Simulation summary

A surface Al atom (bonded to 3 O and F, and to C of the adsorbate; 1.4 Å below the adsorbate-free surface's top heavy atom) beside reacted GaMe3 (split into C2H6Ga (on F) and CH3 (on Al)) on F-terminated amorphous Al2O3 (7.2 F nm⁻²) (θ = 0.90 nm⁻²) was studied in HSE06 ΔSCF on r2SCAN+rVV10 geometries (remark: its lab check passed, but had no case like this; one small patch, and a learned potential made the glass; the surface is metastable, as it has a lower form; other products may be lower), where its aluminum 2p3/2 core-electron binding energy shift (ΔCEBE) from the same level in the substrate equals -0.20 eV.
Within RPBE ΔSCF on r2SCAN+rVV10 geometries, a surface Al atom (bonded to 6 Ru and 4 Al, and to Br of the adsorbate; 0.1 Å below the adsorbate-free surface's top heavy atom; one of 2 alike) beside reacted SiBr4 (split into BrSi (on Ru), 2 × Br (on Al and Ru) and Br (on Ru)) on clean RuAl(110) surface (θ = 1.00 nm⁻²) (remark: its lab check passed, but had no case like this; other products may be lower) is found to have an aluminum 2p3/2 core-electron binding energy shift (ΔCEBE) from the same level in the substrate of 0.68 eV.